Simulation summary

Q: What does r2SCAN on HSE06 geometries give for a substitutional tantalum impurity at the hafnium site neighboring a substitutional nitrogen impurity at the oxygen site in monoclinic hafnium oxide (charge -1, spin 1/2, on the O site with 4 Hf at a mean 2.20 Å, about C1 symmetry, nucleus: Hf with 6 O at 2.05 to 2.26 Å and 1 N at 2.12 Å, 3.34 Å from the atom with the most spin) (remark: hardly checked against measurements for such a metal; the isotropic part lacks core polarization)?
A: The isotropic ¹⁷⁷Hf hyperfine coupling a is 15.8 MHz and the axial ¹⁷⁷Hf hyperfine coupling b (A∥ = a + 2b) is -0.27 MHz.